Crystal & Space group & Case & Theory & Remark & Result \\
\hline
reactant complex for gas-phase abstraction from InCl$_3$ by GeH$_3$ to give InCl$_2$ and GeH$_3$Cl & - & multiplicity = 2 & PBE0-D3(BJ)//ωB97X-D3(BJ) & not checked against measurements & enthalpy at 298 K relative to the separated reactants -49.5 kJ/mol \\
second transition state in the aqueous cleavage of the Si-C bond of Si(OH)F2-CH2SiH3 (a cluster model of SiC or SiCO) by NH2O⁻ & - & 3 further explicit waters, etchant at 1 mol/L, associative path; at this point: Si-C breaks and H transfer & ωB97M-V/SMD//B3LYP-D4 & - & Si-C Wiberg bond order (bond to the leaving group) 0.26; intrinsic atomic orbital charge on the central Si 1.87 e; intrinsic atomic orbital charge on the leaving C -1.13 e \\
the reaction Al(iPr-amd)* → Al* + iPr-amd* on Al/Cu-terminated η2-CuAl(001) (axes b < c < a) & - & iPr-amd: N,N'-diisopropylacetamidinate & RPBE//rev-vdW-DF2 & this method puts whole depositions too far uphill & reaction energy (each species adsorbed separately) -0.43 eV \\
reaction SiH3CH3* → CH3* + SiH3* on Ni/Si-terminated NiSi(111) precovered with 5.2 CH3 per nm² & - & supercell area of 1.16 nm² & RPBE//rev-vdW-DF2 & the barrier may be too high, as the path starts above the reactants' lowest state; the layer rearranges into a higher form than its reference, and a lower one may exist; the reactant is unbound in this method, so this means little & activation barrier from the adsorbed reactant 2.45 eV \\
bare Cu(100) surface & - & surface Cu atom (bonded to 8 Cu, and to 2 C of the adsorbate; 0.1 Å above the adsorbate-free surface's top heavy atom) beside intact adsorbed acetylacetone (enol), areal coverage of 0.99 per square nanometer & r²SCAN ΔSCF on r²SCAN+rVV10 geometries & its lab check passed, but had no case like this & core-level Cu 2p3/2 binding energy (from the Fermi level, calibrated to one measured line) 932.69 eV; core-level Cu 2p3/2 binding-energy shift (relative to the substrate's own line) -0.11 eV; initial-state part of the Cu 2p3/2 shift (relative to the substrate's own line) -0.23 eV; final-state (screening) part of the Cu 2p3/2 shift (relative to the substrate's own line) 0.12 eV \\
an O vacancy with added N near the interface of amorphous HfO2 on amorphous SiO2 (model 2) & - & 1.0 Å into the amorphous HfO2 from interface 1 & TASK & one site in one model; includes a wider rearrangement of the stack; an unsure charge correction; the same calculation in HSE06 missed its lab check & transition level above valence band of amorphous HfO2 (+5/+4) 0.87 eV; transition level above valence band of amorphous HfO2 (+4/+2) 1.41 eV; transition level above valence band of amorphous HfO2 (+4/0) 1.32 eV \\
Ti-doped tetragonal Hf$_{0.25}$Zr$_{0.75}$O$_2$ (P42/nmc) with 3.12% of the cation sites substituted & - & zero stress, one Zr$_{24}$Hf$_7$TiO$_{64}$ special quasirandom structure (SQS) & HSE06 on r²SCAN+rVV10 geometries & not checked against measurements & theoretical band gap (counting any defect levels) 5.21 eV \\
the aqueous reaction H2O2 + Ge(GeH3)3(OGeH3) → H2O + Ge(GeH3)2(OGeH3)2 & - & undissociated molecules at 1 mol/L in pure water, no explicit solvent & PBE0-D3(BJ)/SMD//B3LYP-D4 & checked against only a few measurements & Gibbs energy of reaction at 25 °C -347.7 kJ/mol \\
reaction Si2Cl6* → 2 SiCl3* on Ni-terminated δ-Ni2Si(100) (axes b < a < c) precovered with 1.9 CH2CHCH2 per nm² & - & supercell area of 1.05 nm² & RPBE//rev-vdW-DF2 & the barrier may be too high, as the path starts above the reactants' lowest state; the layer rearranges into a higher form than its reference, and a lower one may exist & energy of the transition state relative to the gas-phase reactant 2.85 eV \\
O vacancy with one H inside, in amorphous InMgO (cation ratio In:Mg = 5:1) & - & - & HISS & a learned potential made the glass; not checked against measurements; only 6 of 12 sites gave a value; leaves out levels buried in the valence band; some of its traps are shallow in r2SCAN, and may ionise in a larger cell & standard deviation over sites of the filled Kohn-Sham defect level (charge -1) 0.46 eV \\
amorphous In-Ga-Zn-O (In:Ga:Zn = 1:1:2) & - & O atom (bonded to 1 In, 1 Ga and 2 Zn; 2.43 Å from the defect) at interstitial H (charge -1; as H on metal; nearest metals Ga at 1.7 Å, In at 1.9 Å, Zn at 2.8 Å, Zn at 2.9 Å and Zn at 3.2 Å) & LAK on r²SCAN geometries & such values missed their lab check; a learned potential made the glass; usually not the lowest form at this charge & quadrupole coupling C_Q of ¹⁷O 2.51 MHz \\
bare, unpassivated ($\bar{1}$11) surface of the monoclinic polymorph of ZrO$_2$ & - & C atom (bonded to 3 H and C; 1.9 Å above the adsorbate-free surface's top heavy atom; one of 2 alike) of intact adsorbed AlEt3, areal coverage of 0.75 per square nanometer & PBEsol ΔSCF on r²SCAN+rVV10 geometries & its lab check passed, but had no case like this & core-level C 1s binding energy (from the vacuum level of the adsorbate-free surface, calibrated to one measured line) 289.59 eV \\
elementary step SiH$_2$I$_2$* → SiH$_2$I* + I* on CoSi(100) (Co/Si termination) precovered with 5.1 I nm⁻² & - & supercell area of 1.17 nm² & harmonic transition-state theory on r²SCAN+rVV10//rev-vdW-DF2 & the same calculation in rev-vdW-DF2 missed its lab check on clean surfaces' barriers; it may split as it lands; the layer rearranges into a higher form than its reference, and a lower one may exist; the search may have missed a lower arrangement of the layer; only an estimate, as no saddle converged; the slab's lower magnetic state isn't used & log10 of the forward rate constant in s⁻¹ (200 °C) -1.6; log10 of the forward rate constant in s⁻¹ (300 °C) 0.7; log10 of the forward rate constant in s⁻¹ (400 °C) 2.3 \\
bare Pt(111) & - & Cl atom (in AlCl2; bonded to Al, and to Pt of the surface) of the adsorbed product of the step AlCl3 → AlCl2* + Cl*, coverage 0.94 per nm² & PBEsol ΔSCF on r²SCAN+rVV10 geometries & not checked against measurements; the program warned about the relaxation's electronic state; the product may have lower forms & core-level Cl 2p3/2 binding-energy shift (relative to Cl bonded to Al in gaseous AlCl3, after adding the adsorbate-free surface's work function) -2.45 eV \\
bare W(110) & - & ordered monolayer of the phosphonic acid C11H26NO3P (R-PO(OH)2 → RPO3H* + ½ H2, R = 11-aminoundecyl) & BEEF-vdW on rev-vdW-DF2 geometries & this kind of calculation missed its lab check & packing density with the lowest energy per molecule (out of 3.54, 4.04 and 4.72) 4.72 molecules/nm² \\
HO$_2$⁻-mediated Ge–Ge bond oxidation of the Ge model cluster GeH$_2$(GeH$_3$)–GeH$_3$ in water & - & microsolvated by 6 additional waters, 1 mol/L etchant, concerted oxidation & LC-ωPBE-D3(BJ)/SMD//B3LYP-D4 & this method missed its lab check; ωB97M-V's barriers for Ge and SiGe are far above those from measured etch rates & Gibbs energy barrier at 25 °C (largest rise from the reactants or any minimum reached first) 153.1 kJ/mol; log10 of the Eyring rate per bond in s⁻¹ (25 °C, 1 mol/L of etchant) -14.0 \\
amorphous HfO$_2$ bearing 6.7 fluorine atoms per square nanometer & - & F atom (bonded to Si) of intact adsorbed SiF4, areal coverage of 0.84 per square nanometer & r²SCAN ΔSCF on r²SCAN+rVV10 geometries & its lab check passed, but had no case like this; one small patch, and a learned potential made the glass; the surface is metastable, as it has a lower form; a bond of the surface opens & core-level F 1s binding energy (from the vacuum level of the adsorbate-free surface, calibrated to one measured line) 692.08 eV \\
SiH$_3$SiHSiH$_3$* on Si-terminated IrSi(011) (b < a < c) at a preadsorbed Si coverage of 7.6 nm⁻² & - & supercell area of 1.57 nm² & RPBE//rev-vdW-DF2 & the same calculation in rev-vdW-DF2 missed its lab check on clean surfaces; an adsorbate has partly split; an adsorbed state may be short-lived & change in adsorption energy from the clean surface (positive if weaker) 1.02 eV \\
gaseous Hf(SH) & - & name: (sulfanyl)hafnium & binary-encounter-Bethe (BEB) theory on G0W0 levels//ωB97X-D3(BJ) & not checked against measurements & electron-impact ionization rate coefficient (Maxwellian electrons, kT = 2 eV) 2.1e-15 m³/s; electron-impact ionization rate coefficient (Maxwellian electrons, kT = 3 eV) 9.7e-15 m³/s; electron-impact ionization rate coefficient (Maxwellian electrons, kT = 5 eV) 3.8e-14 m³/s; electron-impact ionization rate coefficient (Maxwellian electrons, kT = 10 eV) 1.3e-13 m³/s \\
rutile GeO2 & P42/mnm & Al on Ge's site next to Al on Ge's site, in its lowest form at each charge & HSEsol & the pair may not be bound; not checked against measurements & lowest principal value of the elastic dipole (positive if it expands the crystal) (charge -2, Fermi level at the valence band top) -0.8 eV; middle principal value of the elastic dipole (positive if it expands the crystal) (charge -2, Fermi level at the valence band top) 1.5 eV; highest principal value of the elastic dipole (positive if it expands the crystal) (charge -2, Fermi level at the valence band top) 1.7 eV \\
adsorbed N$_2$H$_4$ on Ir(111) with preadsorbed CO at 7.8 per nm² & - & supercell area of 1.03 nm² & rev-vdW-DF2 & the layer rearranges into a higher form than its reference, and a lower one may exist & shortest bond from adsorbate N to surface Ir 2.17 Å; longest N-H bond length within the adsorbate 1.04 Å; N-N bond length within the adsorbate 1.47 Å \\
amorphous In-Ga-Zn-O (In:Ga:Zn = 1:3:6) & - & O atom (bonded to 1 Ga and 3 Zn; 2.96 Å from the defect) at an O vacancy with one H 3.6 Å away (charge -1; as H on metal; the missing O was bonded to 4 Zn; the metals nearest to the vacant site are Zn at 1.6 Å, In at 1.6 Å, Zn at 1.9 Å, Zn at 3.3 Å and Zn at 3.5 Å) & LAK on r²SCAN geometries & such values missed their lab check; a learned potential made the glass; metals trap two of the electrons, and in HSE06 such forms are almost never as stable as charge +1; the sign means little, as η is near 1 & quadrupole coupling C_Q of ¹⁷O -1.94 MHz \\
α-cristobalite SiO$_2$(101) slab bearing 4.9 single silanols (≡Si-OH) per square nanometer of surface & - & band of the antisymmetric Si-O stretch of O bonded to two Si (one mode per cell) at the reacting site after the step O-SiMe3* + SiCl4 → O-SiCl3* + SiMe3Cl (earlier: SiMe3(NMe2) binds at O-H and loses NMe2 as HNMe2), 1.6 nm² surface cell & HSE06-D3(BJ) & the product may have lower forms & mean length of the stretching bonds 1.607 Å \\
NH$_2$/H-terminated GaN(10$\bar{1}$0) (one NH$_2$ on each surface Ga, one H on each surface N) & - & band of the Ga-N stretch of NH2 bonded to Ga (one mode per cell) at the reacting site after the step N-H* + SiMe3(NMe2) → N-SiMe3* + HNMe2, 1.0 nm² surface cell & rev-vdW-DF2 & not checked against measurements; the product may have lower forms & infrared intensity (per cell, field normal to the surface) 9.4 km/mol \\